DFT results

crystal & symmetry & measured & method & remark & result \\
\hline
BaNiN & #62 & - & DFT-r2SCAN & - & largest atom-resolved magnetic moment 0.50 Bohr magnetons; magnetization 0.00 T; absolute spin polarisation at the Fermi level 0.0 %; energy change from FM to the most stable non-FM ordering -18 meV per magnetic atom \\
Co4Zn & P3m1 & - & DFT-r2SCAN & - & largest atom-resolved magnetic moment 1.95 Bohr magnetons; magnetization 0.00 T; absolute spin polarisation at the Fermi level 0.0 %; energy change from FM to the most stable non-FM ordering -4 meV per magnetic atom \\
CeRuC$_{2}$ & #38 & - & r²SCANh & - & largest atom-resolved magnetic moment 0.84 Bohr magnetons; magnetization 0.00 T \\
HfCo$_{2}$SiC & #63 & - & DFT-r2SCAN & - & largest atom-resolved magnetic moment 0.65 Bohr magnetons; magnetization 0.00 T; absolute spin polarisation at the Fermi level 0.0 %; energy change from FM to the most stable non-FM ordering -10.9 meV per magnetic atom \\
U$_{2}$SiAs & #63 & - & DFT-r2SCAN & - & largest atom-resolved magnetic moment 2.40 Bohr magnetons; magnetization 0.00 T; absolute spin polarisation at the Fermi level 0.0 %; energy change from FM to the most stable non-FM ordering -9 meV per magnetic atom \\
ReMn$_{5}$Os$_{4}$ & #65 & - & DFT-r2SCAN & - & largest atom-resolved magnetic moment 3.24 Bohr magnetons; magnetization 1.23 T; absolute spin polarisation at the Fermi level 80 %; energy change from FM to the most stable non-FM ordering 30 meV per magnetic atom \\
hexagonal Ca3NdNi4 & P-6m2, no. 187 & - & DFT-r2SCAN & 4f moments left out; the magnetic order is undecided & largest atom-resolved magnetic moment 0.33 Bohr magnetons; magnetization 0.00 T; absolute spin polarisation at the Fermi level 0.0 %; energy change from FM to the most stable non-FM ordering -4 meV per magnetic atom \\
PaPt$_{6}$B$_{2}$ & #166 & - & DFT-r2SCAN & the magnetic order is undecided & largest atom-resolved magnetic moment 0.68 Bohr magnetons; magnetization 0.08 T; absolute spin polarisation at the Fermi level 48 %; energy change from FM to the most stable non-FM ordering -3 meV per magnetic atom \\
KPt$_{2}$ & #191 & - & DFT-PBE & - & largest atom-resolved magnetic moment 0.37 Bohr magnetons; magnetization 0.12 T; absolute spin polarisation at the Fermi level 48 %; energy change from FM to the most stable non-FM ordering -0.1 meV per magnetic atom \\
PaUAs$_{4}$ & #51 & - & DFT-r2SCAN & - & largest atom-resolved magnetic moment 1.93 Bohr magnetons; magnetization 0.00 T; absolute spin polarisation at the Fermi level 0.0 %; energy change from FM to the most stable non-FM ordering -6 meV per magnetic atom \\
C1b MnNiSb & - & ordered moment = 3.85 μB (half-Heusler, for Mn, spin moment only, XMCD sum rules), saturation magnetisation = 0.84 T (cubic, 298 K) & DFT-r2SCAN & - & largest atom-resolved magnetic moment 3.88 Bohr magnetons; magnetization 0.93 T; absolute spin polarisation at the Fermi level 56 %; energy change from FM to the most stable non-FM ordering 162 meV per magnetic atom \\
NbRuBi & #99 & - & r²SCAN+rVV10 & the magnetic order is undecided & largest atom-resolved magnetic moment 0.26 Bohr magnetons; magnetization 0.02 T; absolute spin polarisation at the Fermi level 29 %; energy change from FM to the most stable non-FM ordering 1 meV per magnetic atom \\